One Xe atom in amorphous SiBCN with 8 at.% H (Si28B24N54C8H10 model) (at one cell's bottleneck, in a ring of 5 Si, 2 B, 2 C and 5 N atoms, centred 1.78 Å from the nearest atom of the undisturbed glass, closest contact Xe to B 2.46 Å) was studied in r2SCAN+rVV10 (remark: the glass is a bond-switching model), where its jump distance equals 10.9 Å, its largest shift in position of a glass atom from before to after the hop equals 1.5 Å, its activation energy for that single hop out of the shallower well (coarser computational settings) equals 3.59 eV and its hopping barrier for that one jump from its deeper minimum, using coarser settings equals 3.62 eV.
Within r2SCAN+rVV10, one H2 molecule in amorphous In2O3 network (at one cell's bottleneck, in a ring of 3 In and 3 O atoms, centred 1.81 Å from the nearest atom of the undisturbed glass, closest contact H to O 1.71 Å) (remark: a learned potential made the glass; for the intact gas, which may also react with the glass; the barrier is only a lower bound for its path) is found to have a jump distance of 2.8 Å, a largest shift in position of a glass atom from before to after the hop of 0.4 Å, an activation energy for that single hop out of the shallower well (coarser computational settings) of 0.01 eV and a hopping barrier for that one jump from its deeper minimum, using coarser settings of 1.78 eV.